Formula & System & Functional & Remark & Mean effective coordination number (ECoN) of Dy & Mean Dy bond distance [angstrom] & Average Bader charge on the dysprosium atoms [e] & Shortest interatomic distance d(Dy–Dy) [angstrom] & Closest Dy-to-O-vacancy distance [angstrom] & Mean Δ(bond vector) far from dopants [angstrom] \\
\hline
unsupported 6-cation-layer ZrO$_2$ (101) slab cleaved from the tetragonal P42/nmc phase & planes indexed in a 3.6 Å × 3.6 Å × 5.2 Å cell, no surface passivation, 2 substitutional Dy (Zr site, top cation layer) and 1 vacant O site per 45 Å² cell & r²SCAN+rVV10 & not checked against measurements & 6.2 & 2.297 & 2.13 & 3.63 & 2.21 & 0.03 \\